Simulation summary

At the HSE06 hybrid DFT level, the point defect Os_i in c-silicon (charge -1, spin 1/2, about D2d symmetry, nucleus: Si with 4 Si at 2.30 to 2.35 Å, 4.77 Å from the atom with the most spin, mean of 4 alike) (remark: the isotropic part lacks core polarization) shows a ²⁹Si Fermi contact term of 5.51 MHz and a ²⁹Si dipolar hyperfine coupling T (A∥ = a_iso + 2T) of 0.28 MHz.